Calculated properties

compound, symmetry, method, remark, highest zone-center phonon [cm-1]
LuSeCl, Pmmn, rev-vdW-DF2, without LO-TO splitting, 245
CsKPdSi2, P-6m2, vdW-DF-C09, without LO-TO splitting, 655